Task: estimate the HSE12s result for Au4Ag4Ge (#139).
Answer: volume per atom 17.7 A^3/atom

Task: estimate the PBEsol result for InAl5As4P2 (#156).
Answer: volume per atom 22.9 A^3/atom